First-principles data

r2SCAN+rVV10 gives TlScSn2Cl8 in P-1, #2 a closest Sc–Cl contact distance of 2.45 Å, a closest Sn–Cl contact distance of 2.56 Å and a closest Tl–Cl contact distance of 3.13 Å.
r2SCAN+rVV10 gives RbKH in R-3m, #166 a closest K–H contact distance of 2.92 Å, a closest Rb–H contact distance of 3.03 Å and a K–K nearest-neighbor distance of 4.30 Å.
r2SCAN predicts that CsCaCuH4 in P21/m, #11 has a closest Cu–H contact distance of 1.61 Å, a closest Ca–H contact distance of 2.38 Å and a closest Cs–H contact distance of 2.97 Å.
r2SCAN predicts that Hf2InB in P63/mmc, #194 has a closest Hf–B contact distance of 2.34 Å and a closest Hf–In contact distance of 3.19 Å.
r2SCAN+rVV10 predicts that CdZn2PBr3 in Pm, #6 has a closest Zn–P contact distance of 2.27 Å, a closest Zn–Br contact distance of 2.42 Å and a closest Cd–P contact distance of 2.46 Å.
r2SCAN gives Ag2HfF6 in P42/mnm, #136 a closest Hf–F contact distance of 2.00 Å and a closest Ag–F contact distance of 2.39 Å.
r2SCAN predicts that Ag6Zn5In in Cmmm, #65 has a closest Ag–Zn contact distance of 2.68 Å and a closest Ag–In contact distance of 2.85 Å.
r2SCAN predicts that Fe3AlGe in R-3m, #166 has a closest Fe–Ge contact distance of 2.47 Å and a closest Fe–Al contact distance of 2.52 Å.
r2SCAN+rVV10 gives C5H5ClN2 in P21/c a closest H–N contact distance of 1.01 Å, a closest C–H contact distance of 1.08 Å, a closest C–N contact distance of 1.34 Å, a C–C nearest-neighbor distance of 1.37 Å and a closest C–Cl contact distance of 1.74 Å.
r2SCAN+U gives Rb3Cu2PdCl9 in P-3m1, #164 a closest Cu–Cl contact distance of 2.40 Å, a closest Pd–Cl contact distance of 2.43 Å and a closest Rb–Cl contact distance of 3.41 Å.
r2SCAN gives AgGa4Al7 in P-3m1, #164 a closest Ag–Al contact distance of 2.81 Å, an Al–Al nearest-neighbor distance of 2.81 Å and a closest Ga–Al contact distance of 2.82 Å.
r2SCAN predicts that Ra2In2O5 in Ima2, #46 has a closest In–O contact distance of 2.05 Å and a closest Ra–O contact distance of 2.73 Å.
r2SCAN gives NaGeO(PO4) in C2/c, #15 a closest P–O contact distance of 1.54 Å, a closest Ge–O contact distance of 1.77 Å and a closest Na–O contact distance of 2.19 Å.
r2SCAN+rVV10 predicts that COSCl2 in P21/c, #14 has a closest C–O contact distance of 1.18 Å, a closest C–S contact distance of 1.74 Å, a closest C–Cl contact distance of 1.79 Å and a closest S–Cl contact distance of 2.01 Å.
r2SCAN+U gives Y2CoGeO6 in P21/c, #14 a closest Ge–O contact distance of 1.89 Å, a closest Co–O contact distance of 2.07 Å and a closest Y–O contact distance of 2.24 Å.
r2SCAN+rVV10 predicts that Na4BaCl6 in Cmcm, #63 has a closest Na–Cl contact distance of 2.70 Å and a closest Ba–Cl contact distance of 3.04 Å.
r2SCAN+rVV10 gives Y3Zr2Sb3 in P63/mcm, #193 a Zr–Zr nearest-neighbor distance of 2.99 Å and a closest Y–Sb contact distance of 3.02 Å.
r2SCAN predicts that PbB12H12 in P31c, #159 has a closest B–H contact distance of 1.19 Å and a closest Pb–H contact distance of 2.57 Å.
r2SCAN gives LiZn2F5 in Cmcm a closest Li–F contact distance of 1.87 Å and a closest Zn–F contact distance of 1.96 Å.
r2SCAN gives MnAu6Zn12 in R-3 a closest Au–Zn contact distance of 2.59 Å, a Zn–Zn nearest-neighbor distance of 2.65 Å and a closest Mn–Zn contact distance of 2.68 Å.
r2SCAN gives Lu3Cu4Ge4 in Immm, #71 a closest Cu–Ge contact distance of 2.44 Å and a closest Lu–Ge contact distance of 2.87 Å.
r2SCAN predicts that YAgAl in Imm2, #44 has a closest Ag–Al contact distance of 2.65 Å, a closest Y–Al contact distance of 3.11 Å and a closest Y–Ag contact distance of 3.13 Å.
r2SCAN gives Zr3Pd4Bi4 in I-42m, #121 a closest Zr–Pd contact distance of 2.71 Å and a closest Pd–Bi contact distance of 2.77 Å.
r2SCAN predicts that rhombohedral NaN3 has a N–N nearest-neighbor distance of 1.17 Å and a closest Na–N contact distance of 2.49 Å.